DFT results

orthorhombic SnNbTi2 (space group Cmcm), (110) surface plane, 10.4 Å thick film by GGA-PBEsol => surface energy 1.69 J/m²
La6AuAg2 (space group P-3m1), (10-11) surface, 8.5 Å film by GGA-PBEsol => surface energy 0.90 J/m²
orthorhombic PtScGe (space group Pnma), Au_Pt defect, on 1 of 8 sublattice sites by HSE => density of states within about 0.4 eV of the Fermi level 0.286 states/eV per atom
triclinic BiTeSe4 (space group P-1), Ge_Bi defect, on 1 of 6 sublattice sites by DFT-LDA => density of states within about 0.4 eV of the Fermi level 0.501 states/eV per atom
In2Ga2SeTe3 (space group P3m1), Pb substituting for In (site 1 of 2), 1 in 8 by OFR2 (remark: doubtful: it includes the strain energy of another functional's geometry) => substitution energy 1.05 eV
TaNb2CrN2 (space group P4/nmm), (100) surface, 9.2 Å film by HSE => work function 3.65 eV
tetragonal Hg3SnS4 (space group I-42m), (100) surface plane, 12.0 Å thick film by HSE => calculated smallest direct gap 1.303 eV
cubic Co4FeNb (space group F-43m), Nb_Fe^0 defect, relative to the pure elements, supercell of 24 atoms by GGA-PBEsol => formation energy -0.35 eV
monoclinic Pt3SnS8 (space group P2/m) by r2SCAN+D3(BJ) => volume 19.9 Å³ per atom
PdAuAg6 (space group P-6m2), neutral Au-on-Ag antisite (site 1 of 2), 24-atom cell by r²SCAN => mean outward shift of the defect site's first shell of neighbours 0.002 Å, largest shift of a host atom 0.007 Å
cubic GaPtZrLi (space group F-43m), (110) surface plane, 4.4 Å thick film by r2SCAN+rVV10 => work function 3.29 eV
rhombohedral Mn3CrTe8 (space group R-3m) by rVV10 => formation energy -0.16 eV per atom
orthorhombic CaHF (space group Pmc21) by SevenNet-l3i5+D3(BJ) (machine-learned potential) => volume 12.0 Å³ per atom
trigonal CdPb5S6 (space group P-3m1), (10-10) surface plane, 10.7 Å thick film by HSE => mean distance to the nearest neighbour 2.721 Å, distance between the film's outermost nuclei 9.744 Å, shortest distance between two atoms 2.568 Å
tetragonal Pd9Mn2Y (space group P4/mmm) by r²SCAN (remark: not the ground state) => density of states within about 0.4 eV of the Fermi level 0.706 states/eV per atom, spin polarisation near the Fermi level -12.91 %, largest spin moment on one atom 4.269 μB
hexagonal Ga6Cu4Y (space group P-6m2), Cd_Ga defect (12-fold site), on 1 of 18 sublattice sites by HSE => density of states within about 0.4 eV of the Fermi level 0.268 states/eV per atom
hexagonal NiFrBr3 (space group P63/mmc), Br_Ni^0 defect, supercell of 30 atoms by HSE => calculated widest gap near the Fermi level 1.702 eV, calculated gap between filled and empty levels 1.481 eV, net spin moment of the cell 13 μB, largest spin moment on one atom 1.644 μB
tetragonal Al21Pt8 (space group I41/a), Ga_Pt defect (10-fold site), on 1 of 16 sublattice sites by MN12-SX => density of states within about 0.4 eV of the Fermi level 0.172 states/eV per atom
monoclinic ordered AlAs0.4Sb0.6 (space group Cm) by GGA-PBEsol => formation energy -0.23 eV per atom
orthorhombic B6N5P (space group Pmm2), V_B^0 defect (site 4 of 4), relative to the pure elements, supercell of 48 atoms by PET-OMat-S (machine-learned potential) => formation energy -0.59 eV
Au5Ag5Sn2 (space group C2/m), Cd substituting for Au (next to 7 Ag, 3 Au and 2 Sn), 1 in 15 by HSE => density of states within about 0.4 eV of the Fermi level 0.233 states/eV per atom
monoclinic Zn3Ni7 (space group C2/m), (100) surface plane, 12.4 Å thick film by HSE12s (remark: doubtful: the run may have ended in a false, metastable or unconverged electronic or spin state) => work function 3.78 eV
hexagonal CuPt3Y2 (space group P63/mmc), (10-10) surface plane, 9.4 Å thick film by optB88-vdW => work function 3.72 eV
TiTaMo4 (space group Cmmm), (010) surface, 9.5 Å film by HSE => density of states within about 0.2 eV of the Fermi level 1.286 states/eV per atom